Calculated properties

LiSr₂CoN₂ (P4₂/mnm, No. 136), ferromagnetic order; DFT-LDA; net moment: 0.33 μB per atom